Simulation summary

| formula | symmetry | system | method | calculated electronic band gap [eV] |
|---|---|---|---|---|
| (1 0 0)-oriented tetragonal AlTlPo2 surface | I4/mcm | film 8.6 angstroms in thickness | sX-LDA | 0.83 |
| La4Se3SO4 | Cm | - | AM05 | 0.59 |
| WMnFeAl | F-43m | (110) surface, 6.2 Å film | HSE06 | 0.00 |
| orthorhombic PbBa2 | Pnma | - | N12-SX | 0.25 |
| (1 0 0)-oriented monoclinic MoTa5 surface | C2/m | film 19.6 angstroms in thickness | r²SCAN | 0.00 |
| PtNi2 | Cmcm | (001) surface, 9.2 Å film | r2SCAN+rVV10 | 0.00 |
| Rb2KCu3P2 | R-3m | - | HSE12 | 2.37 |
| (11-20)-oriented hexagonal Ag2LaMg surface | P63/mmc | film 9.6 angstroms in thickness | WC | 0.00 |
| (0 1 0)-oriented orthorhombic CdBe2Se3 surface | Fdd2 | film 11.6 angstroms in thickness | HSEsol | 3.26 |
| (0 1 0)-oriented orthorhombic ordered W0.5Mo0.5GeSi surface | Amm2 | film 6.9 angstroms in thickness | HISS | 0.00 |
| orthorhombic Pt2MoSi3 | Pmc21 | - | LDA | 0.00 |
| Ta4Rh | - | (110) film, about 10 Å thick ({310} on the underlying cubic axes), with Nb for the outermost Ta | HSE06 | 0.00 |
| (0 1 0)-oriented orthorhombic Cu6Ag surface | Immm | film 7.0 angstroms in thickness | vdW-DF-cx | 0.00 |
| (1 1 0)-oriented tetragonal CoCrV2 surface | P4/mmm | film 6.1 angstroms in thickness | PBEsol+DMFT | 0.00 |
| (11-20)-oriented trigonal Bi2Sr3 surface | P-3m1 | film 11.2 angstroms in thickness | HSE06 | 0.56 |
| (1 0 0)-oriented tetragonal Au3V surface | P4/nmm | film 9.3 angstroms in thickness | HSE06 | 0.00 |